First-principles data

| Compound | Case | Theory | Remark | Quadrupole coupling C_Q of ¹⁷O [MHz] |
|---|---|---|---|---|
| amorphous InGaZnO4 of low density (5.53 g/cm³) | O atom (bonded to 1 In, 1 Ga and 2 Zn; 3.28 Å from the defect) at interstitial H (charge -1; as a hydroxyl; nearest metals Zn at 2.5 Å, Zn at 2.5 Å, In at 2.6 Å, Ga at 2.7 Å and Ga at 2.9 Å) | HSE06 on r2SCAN geometries | such values missed their lab check; a learned potential made the glass; metals trap two of the electrons, and in HSE06 such forms are almost never as stable as charge +1 | -3.53 |